First-principles data

Compound; Space group; Method; Remark; Result; experiment
C3H10I3NO3Pb; C2; DFT-HSE06; -; "computed Eg^dir 2.88 eV; computed band-gap energy (incl. SOC) 2.26 eV; computed minimum vertical band gap in the presence of SOC 2.32 eV"; -
Cs3Sm2HoTe6; C2/m; DFT-HSE06; 4f levels left out; "computed Eg^dir 2.48 eV; computed band-gap energy (incl. SOC) 1.57 eV; computed minimum vertical band gap in the presence of SOC 2.35 eV"; -
dolomite CaMg(CO3)2; R-3; GW (G0W0@r2SCAN); -; "computed Eg^dir 9.66 eV; quasiparticle weight at the valence band maximum 0.81; quasiparticle residue at the bottom of the conduction band 0.84"; -
Ca2Ag2F7; C2/m; DFT-HSE06; -; computed Eg^dir 0.25 eV; -
Rb2NiCl6; Fm-3m; DFT-HSE06; -; "computed Eg^dir 1.68 eV; computed band-gap energy (incl. SOC) 1.63 eV"; -
TiTaV2O6; P1; r2SCAN+U; -; "computed Eg^dir 1.39 eV; computed band-gap energy (incl. SOC) 1.19 eV"; -
TmScGe2O7; C2; DFT-HSE06; 4f levels left out; computed Eg^dir 5.98 eV; -
Sc2Te3; R-3c; r2SCAN+rVV10; -; "computed Eg^dir 0.65 eV; computed band-gap energy (incl. SOC) 0.34 eV"; -
C18H20N2Se2; P-1; DFT-HSE06; -; "computed Eg^dir 3.08 eV; computed band-gap energy (incl. SOC) 3.06 eV"; -
Ga2Te3; Cc; DFT-HSE06; -; "computed Eg^dir 1.51 eV; computed band-gap energy (incl. SOC) 1.14 eV; computed minimum vertical band gap in the presence of SOC 1.30 eV"; Ga2Te3 (sphalerite type, F-43m): band gap = 1.1 eV
MgVSi2O6; C2/c; DFT-HSE06; -; computed Eg^dir 3.10 eV; -
alpha-La2W2O9; -; DFT-HSE06; -; "computed Eg^dir 4.51 eV; computed band-gap energy (incl. SOC) 4.49 eV; computed minimum vertical band gap in the presence of SOC 4.49 eV"; -
Gd2Ge2O7; P41212; DFT-HSE06; -; computed Eg^dir 5.67 eV; -
Cs2TiF5; Pmmm; DFT-HSE06; -; computed Eg^dir 3.27 eV; -
Li2Co3F8; C2/m; DFT-HSE06; -; computed Eg^dir 4.76 eV; -
(XeF2)(IF5); I4/m; DFT-HSE06; -; "computed Eg^dir 5.07 eV; computed band-gap energy (incl. SOC) 4.80 eV; computed minimum vertical band gap in the presence of SOC 4.88 eV"; -
Rb2NaTlAs2; Ibam; r2SCAN+rVV10; -; "computed Eg^dir 0.71 eV; computed band-gap energy (incl. SOC) 0.61 eV"; -
NaPtVO5; C2/c; DFT-HSE06; -; computed Eg^dir 0.36 eV; -
ZnNi2O4; I41/a; DFT-HSE06; -; computed Eg^dir 2.14 eV; -
Bi2OSe2; P4/nmm; GW (G0W0@r2SCAN); -; "computed Eg^dir 1.22 eV; quasiparticle weight at the valence band maximum 0.76; quasiparticle residue at the bottom of the conduction band 0.78; computed band-gap energy (incl. SOC) 0.63 eV; computed minimum vertical band gap in the presence of SOC 0.63 eV"; -
AuCrSe2; R-3m; DFT-HSE06; -; "computed Eg^dir 2.06 eV; computed band-gap energy (incl. SOC) 1.00 eV"; -
RbTl2Cu2F7; I4/mmm; r2SCAN+U; -; "computed Eg^dir 1.96 eV; computed band-gap energy (incl. SOC) 1.95 eV"; -
LaFeO3; Imma; DFT-HSE06; -; computed Eg^dir 3.68 eV; -
Co2Fe3Ti(PO4)6; R3; DFT-HSE06; -; computed Eg^dir 1.43 eV; -
Na2LiMn(CO3)(PO4); P21/m; DFT-HSE06; -; computed Eg^dir 5.26 eV; -
LiBaSb; P63/mmc; DFT-HSE06; -; "computed Eg^dir 1.45 eV; computed band-gap energy (incl. SOC) 1.04 eV; computed minimum vertical band gap in the presence of SOC 1.24 eV"; -
C12H12AlCl2N; P21; DFT-HSE06; -; "computed Eg^dir 3.95 eV; computed band-gap energy (incl. SOC) 3.93 eV"; -
AgRuO4; I-4; DFT-HSE06; -; computed Eg^dir 0.41 eV; -
Ca(N3)2; Fddd; GW (G0W0@r2SCAN); -; "computed Eg^dir 6.69 eV; quasiparticle weight at the valence band maximum 0.80; quasiparticle residue at the bottom of the conduction band 0.83"; -
CaAg2SiSe4; I222; r2SCAN+rVV10; -; computed Eg^dir 0.81 eV; -
Ca4CdF10; R-3m; DFT-HSE06; -; "computed Eg^dir 7.26 eV; computed band-gap energy (incl. SOC) 6.92 eV"; -
Na6GaF12; R-3; DFT-HSE06; -; computed Eg^dir 3.15 eV; -